First-principles data

Q: What does r2SCAN meta-GGA give for ordered Cd0.25Mg0.75Te0.25S0.25Se0.5 (Amm2)?
A: The mean electron mass is 0.21 electron masses.

Q: What does r2SCAN meta-GGA give for ordered Cs0.5Rb0.25K0.25H (Cmmm) (remark: doubtful)?
A: The mean electron mass is 0.51 electron masses.

Q: What does DFT (PBEsol) give for CsLi2AsBr6 (R-3)?
A: The mean electron mass is 0.74 electron masses.

Q: What does DFT (PBEsol) give for SbRhF6 (R-3)?
A: The mean electron mass is 0.84 electron masses.

Q: What does r2SCAN meta-GGA give for Ag2CdGeS3Se (Cm)?
A: The mean electron mass is 0.14 electron masses.

Task: estimate the revTPSS result for Li2BaAsP (I4mm) (remark: doubtful: the gap is so narrow that the bands may be inverted).
Answer: mean electron mass 0.37 electron masses

Task: estimate the TASK result for Zn2AsI (I-42d).
Answer: mean electron mass 0.18 electron masses

Q: What does mBJ give for CaZn3SeTe3 (R3m)?
A: The mean electron mass is 0.20 electron masses.

Q: What does r2SCAN+D3(BJ) give for RhAlI6 (C2)?
A: The mean electron mass is 0.96 electron masses.

Task: estimate the N12 result for BaPb2F6 (Immm).
Answer: mean electron mass 0.85 electron masses

Q: What does r2SCAN meta-GGA give for Sr2YAgF8 (I4/mmm)?
A: The mean electron mass is 0.61 electron masses.

Task: estimate the HSE06 hybrid DFT result for SrAl2O4 (strontium aluminate) (Ama2).
Answer: mean electron mass 0.44 electron masses